{"formula": "S1 Se1 Ta1", "sg": "P3m1, No. 156", "xc": "r2SCAN+D4, from the Fermi surface", "⟨ħω_p⟩ [eV]": 4.49}
{"formula": "Li6Au3In2Sb", "sg": "I-4m2", "xc": "r2SCAN meta-GGA", "volume per atom [Å³ per atom]": 17.1}
{"formula": "O3 Rb3 Sb1", "sg": "P2_13, No. 198", "xc": "r2SCAN meta-GGA", "ΔEf [eV/atom]": -1.64}
{"formula": "N1 Pt1 Ti3", "sg": "I4/mcm, No. 140", "xc": "r2SCAN+rVV10, from the Fermi surface", "⟨ħω_p⟩ [eV]": 2.51}
{"formula": "Cd2 Sr1", "sg": "P6_3/mmc, No. 194", "xc": "r2SCAN meta-GGA", "theoretical density [g/cm^3]": 6.30, "formation energy ΔEcp relative to the most competing phases [meV/atom]": 29, "energy of cohesion [eV/atom]": 1.66, "total DOS at the Fermi energy [per eV per atom]": 0.53}
{"formula": "Li1 Pt1 Sb1", "sg": "F-43m, No. 216", "xc": "r2SCAN, for the best-conducting or the mean polarisation", "remark": "above a zero of ε1 at 2.96 eV that is too damped to count", "lowest plasmon energy ħω_p (highest-conductivity or averaged polarization) [eV]": 15.30}
{"formula": "Li5BaF7", "sg": "P31c", "xc": "r2SCAN, of the electrons alone, at long wavelengths", "optical refractive index": 1.458, "birefringence magnitude": 0.001}
{"formula": "As1 Be1 Hf1", "sg": "P4/nmm, No. 129", "xc": "r2SCAN meta-GGA", "theoretical density [g/cm^3]": 9.46, "energy of cohesion [eV/atom]": 4.71, "total DOS at the Fermi energy [per eV per atom]": 0.402}
{"formula": "Mg5 O18 Ta4 Zn3", "sg": "P3, No. 143", "xc": "HSE06 hybrid DFT", "calculated smallest direct gap [eV]": 5.53}
{"formula": "Lu1 Si1 Zn1", "sg": "P-6m2, No. 187", "xc": "r2SCAN+rVV10", "photon-energy span of the hyperbolic band [eV]": 0.00, "C* (CIE L*C*h)": 10, "L* value": 76, "a*": -3, "b* value": 10, "minimum plasma energy over polarizations [eV]": 4.42}
{"formula": "La3 Pt3 Th1", "sg": "R-3c, No. 167", "xc": "r2SCAN meta-GGA", "current spin polarization (I_maj − I_min)/(I_maj + I_min) [%]": 0.0, "lowest Drude plasma frequency in any crystal direction [eV]": 2.11, "largest principal value of the plasma frequency tensor [eV]": 2.23, "bulk resistivity times mean free path, ρ0λ [10⁻¹⁶ Ω m²]": 27.1, "ρ0λ along the optimal transport axis [10⁻¹⁶ Ω m²]": 24.8, "worst-axis ρλ product [10⁻¹⁶ Ω m²]": 28.4}
{"formula": "Ni1 P2 W1", "sg": "P6_3/mmc, No. 194", "xc": "r2SCAN, for the best-conducting or the mean polarisation", "lowest plasmon energy ħω_p (highest-conductivity or averaged polarization) [eV]": 22.41}